## alpha-gallium nitride, (Fe_{Ga} + P_{N}) complex, charge +1, spin 2, about C3v symmetry, nucleus: Ga with 3 N at 1.92 to 1.93 Å and 1 P at 2.26 Å, 3.71 Å from the atom with the most spin, mean of 3 alike
PBEsol on HSE06 geometries results
remark: may be spin-contaminated; the isotropic part lacks core polarization
Fermi contact term for ⁶⁹Ga: 6.11 MHz
Ga-69 dipolar hyperfine constant A_dip (A∥ = A_iso + 2A_dip): 2.37 MHz